Simulation summary

crystal, symmetry, case, theory, remark, result
triclinic BiN9, "P-1, #2", "carbon on the nitrogen site (site 1 of 9), on 1 of 36 sublattice sites", mBEEF, doubtful: it includes the strain energy of another functional's geometry, substitutional energy 2.0 eV
InFeTa2O8, Cm, -, MACE-MPA-0 (machine-learned potential), -, S-wave velocity of the polycrystalline material 2.759 km s⁻¹; elastic-constant Debye temperature TD 383.4 K
hexagonal Ti4AlC2S, "P-6m2, #187", "(11-20) surface plane, t_film = 6.2 Å", GAM, -, "near-Fermi-level density of states (DOS, window half-width ≈ 0.2 eV) 0.565 states/eV per atom"
tetragonal Nb3VRu4, "P4/mmm, #123", "neutral vacant niobium site (14-fold site), supercell of 32 atoms", DFT (PBEsol), -, "near-Fermi-level density of states (DOS, window half-width ≈ 0.4 eV) 0.902 states/eV per atom"
tetragonal Mg2Rh, "I4/mmm, #139", "neutral vacant rhodium site, in the magnesium-rich limit, using a cell of 27 atoms", TPSS, doubtful: it includes the strain energy of another functional's geometry, defect formation enthalpy ΔHf 0.6 eV
InGaSeTe, R3m, "neutral In vacancy (next to 1 Ga and 3 Te), 32-atom cell", vdW-DF-C09, "doubtful: the moment doesn't fit the electron count, so bands are partly filled on this k-mesh", total magnetization of the cell 0.629 μB; maximum local spin moment 0.175 μB
orthorhombic TiNb2WAl12, "Cmm2, #35", "neutral titanium on the aluminum site (next to 8 Al, 2 Ti and 2 W), 48-atom supercell, referenced to the pure elements", DFT (PBEsol), -, defect formation enthalpy ΔHf 0.7 eV
monoclinic Sn2ZrF8, "C2/m, #12", -, rVV10, -, heat of formation -3.1 eV/atom
monoclinic ordered Mg0.25Cd0.25Zn0.5Se, "Cm, #8", -, r2SCAN meta-GGA, -, V/N 25 A^3/atom
A15 V3Co, -, "bismuth on the vanadium site, on 1 of 24 sublattice sites", r2SCAN-L, "doubtful: the average over energy may be far from the value at the Fermi level itself, and can even change the other way", "near-Fermi-level density of states (DOS, window half-width ≈ 0.4 eV) 1.044 states/eV per atom"
monoclinic Sr2Ga2Ge, "C2/m, #12", "neutral native strontium interstitial, supercell of 30 atoms", r2SCAN meta-GGA, -, "near-Fermi-level density of states (DOS, window half-width ≈ 0.4 eV) 0.330 states/eV per atom"
hexagonal Hf3Pd2In3, "P-62m, #189", "(10-10) surface plane, t_film = 12.9 Å", AM05, -, "near-Fermi-level density of states (DOS, window half-width ≈ 0.2 eV) 0.753 states/eV per atom"
tetragonal Pt9AuCu2, "P4/mmm, #123", "zinc on the gold site, on 1 of 4 sublattice sites", HSE06 hybrid DFT, -, "near-Fermi-level density of states (DOS, window half-width ≈ 0.4 eV) 0.599 states/eV per atom"
MgAu7Al2, Fmmm, "Li substituting for Au (11-fold site), 1 in 21", DFT (PBEsol), -, substitutional energy -0.2 eV
orthorhombic TeO2, "Fdd2, #43", "(010) surface plane, t_film = 13.2 Å", PBEsol+D3(BJ), -, ionisation energy 5.4 eV
orthorhombic CaTi2O4, "Cmcm, #63", -, PBEsol+DMFT, -, largest screened d-shell local moment in the paramagnetic phase 0.214 μB; largest instantaneous d-shell moment m_inst 1.335 μB
monoclinic ordered Zn0.625Cd0.375S, "Cm, #8", -, MACE-MPA-0 (machine-learned potential), -, heat of formation -0.7 eV/atom
cubic LiScAuAl, "F-43m, #216", -, N12-SX, -, calculated E_gap 0.7 eV
monoclinic Si2CGe, "Cm, #8", "neutral germanium on the silicon site (site 8 of 8), supercell of 48 atoms", HSE12s, -, "near-Fermi-level density of states (DOS, window half-width ≈ 0.4 eV) 0.122 states/eV per atom"
monoclinic ordered In0.5Ga0.5AlO3, "C2/c, #15", "(100) surface plane, t_film = 8.0 Å", DFT (PBEsol), -, conduction band minimum below the vacuum level 5.3 eV
D024 TiPt3, "P63/mmc, #194", "vanadium on the titanium site (site 2 of 2), on 1 of 8 sublattice sites", r2SCAN meta-GGA, -, substitutional energy 1.7 eV
cubic V3Ga2N, "P4132, #213", "carbon on the nitrogen site, on 1 of 4 sublattice sites", mBEEF, doubtful: it includes the strain energy of another functional's geometry, substitutional energy 1.2 eV
tetragonal Sr2Pt4AlGe3, "P-4m2, #115", "neutral vacant platinum site (site 1 of 3), supercell of 30 atoms", r2SCAN meta-GGA, -, "near-Fermi-level density of states (DOS, window half-width ≈ 0.4 eV) 0.470 states/eV per atom"
monoclinic YNiAu, "P21/c, #14", "(001) surface plane, t_film = 6.8 Å", r2SCAN meta-GGA, -, vacuum work function 3.8 eV